Calculated properties

Compound  Space group  Case  Functional  Distance from the Al atom to its nearest neighbour, O (charge +3) [Å]  Distance from the Al atom to its nearest neighbour, O (charge +1) [Å]  Distance from the Al atom to its nearest neighbour, O (charge 0) [Å]
cubic O₃Sc₂  Ia-3  Al interstitial defect  DFT (r2SCAN)  1.72  1.80  1.81